compound  case  functional  remark  result
amorphous InGaZnO4  O atom (neighbours Ga at 1.85 Å (which has 4 O), Zn at 1.97 Å (4 O), Zn at 1.98 Å (4 O); 6.16 Å from the defect) at an O vacancy holding one H (charge 0; as H on metal; the missing O was bonded to 3 In and 1 Zn; nearest metals In at 2.1 Å, Zn at 2.3 Å, In at 2.5 Å, In at 2.8 Å and Ga at 3.0 Å)  HSE06 on r2SCAN geometries  a learned potential made the glass; this form is never the stable one in HSE06  net s spin on the atom (in its PAW sphere) 0.008 electrons; net p spin on the atom (in its PAW sphere) 0.051 electrons
amorphous GaZnO_x (Ga/Zn = 1/1)  Zn atom (neighbours O at 1.98, 2.01, 2.08 and 2.14 Å; nearest metal Ga at 2.91 Å; 2.14 Å from the defect) at an O vacancy (charge +1; the missing O was bonded to 2 Ga and 1 Zn; nearest metals Ga at 1.8 Å, Zn at 2.1 Å, Ga at 2.6 Å, Zn at 3.2 Å and Ga at 3.5 Å)  LAK on r2SCAN geometries  a learned potential made the glass; this form is never the stable one in HSE06  net s spin on the atom (in its PAW sphere) 0.010 electrons; net p spin on the atom (in its PAW sphere) 0.012 electrons; net d spin on the atom (in its PAW sphere) 0.012 electrons
amorphous mixed oxide of indium, gallium and zinc in the atomic proportions 1:3:2  In atom (neighbours O at 2.05, 2.14, 2.18, 2.18, 2.25 and 2.51 Å; nearest metal Ga at 2.93 Å; 5.22 Å from the defect) at an O vacancy holding one H (charge 0; as H on metal; the missing O was bonded to 3 Ga; nearest metals Ga at 1.9 Å, Ga at 1.9 Å, Ga at 2.0 Å, Ga at 3.3 Å and Ga at 3.3 Å)  r2SCAN  a learned potential made the glass; it may ionize in a larger cell; this form is never the stable one in HSE06  net s spin on the atom (in its PAW sphere) 0.010 electrons; net p spin on the atom (in its PAW sphere) 0.003 electrons; net d spin on the atom (in its PAW sphere) 0.001 electrons
amorphous In-Ga-Zn oxide (In:Ga:Zn = 1:2:1)  O atom (neighbours Ga at 1.85 Å (which has 4 O), Zn at 1.93 Å (4 O), Zn at 1.98 Å (5 O); 2.59 Å from the defect) at interstitial H (charge 0; as H on metal; nearest metals Zn at 1.7 Å, Ga at 2.3 Å, Ga at 2.6 Å, Ga at 2.9 Å and Ga at 3.0 Å)  r2SCAN  a learned potential made the glass; this form is never the stable one in HSE06  net s spin on the atom (in its PAW sphere) 0.002 electrons; net p spin on the atom (in its PAW sphere) 0.077 electrons
amorphous InGaO_x (In/Ga = 1/5)  Ga atom (neighbours O at 1.85, 1.89 and 1.90 Å; H at 1.66 Å; nearest metal Ga at 2.75 Å; 1.66 Å from the defect) at an O vacancy holding one H (charge 0; as H on metal; the missing O was bonded to 3 Ga; nearest metals Ga at 1.8 Å, Ga at 1.9 Å, Ga at 2.2 Å, Ga at 3.3 Å and In at 3.9 Å)  r2SCAN  a learned potential made the glass; the structure isn't a minimum in HSE06; this form is never the stable one in HSE06  net s spin on the atom (in its PAW sphere) 0.012 electrons; net p spin on the atom (in its PAW sphere) 0.017 electrons; net d spin on the atom (in its PAW sphere) 0.009 electrons